Computed values

With DFT-PBE, we obtain for GaAgCo in P3m1 (antiferromagnetic order between adjacent (0001) planes) a computed energy band gap of 0.00 eV.